Crystal & Symmetry & Case & Functional & Maximum site-projected spin moment [Bohr magnetons] \\
\hline
FeNi$_3$ & No. 194 & (0001) slab, 6.0 Å film & HSE06 hybrid DFT & 3.451 \\